DFT results

Within DFT (PBEsol), Ga2NP (space group P-4m2) is found to have an atomic volume of 15.4 Å^3/atom. HgZn2In (space group F-43m) was studied in DFT-LDA, where its atomic volume equals 19.3 Å^3/atom. Na6PBi (space group P-6m2) (biaxial ε∥ = +2.25%, (0001) plane) was studied in WC, where its atomic volume equals 28.4 Å^3/atom. CsCl-type LaIn (space group Pm-3m) was studied in SevenNet-0 (machine-learned potential), where its atomic volume equals 31.0 Å^3/atom.